{"formula": "disordered RuO2 on Ru(0001) with an OH density of 3.8 nm⁻² (ruthenium native-oxide model)", "case": "reaction HfCp(OMe)3 → Hf(OMe)3* + C5H5* (HfCp(OMe)3 = (cyclopentadienyl)trimethoxohafnium), 1.57 nm² surface unit cell, gas-phase pressure of 10 Pa", "xc": "transition-state theory on r²SCAN+rVV10", "remark": "this method missed its lab check on sticking probabilities; a lower path may exist; includes a change of the surface's moments; includes a rearrangement of the surface; one patch of a glass that a learned potential made; with estimated vibrations", "log10(ν / s⁻¹) of the reaction out of the adsorbed state at 250 °C": 12.5, "log10(k/s⁻¹) from the adsorbed state at 250 °C": -2.7}